Computed values

* Sc4Pt3Zn (R-3m): r2SCAN meta-GGA interband ε2 (3 eV) 5.5, interband ε2 (5 eV) 14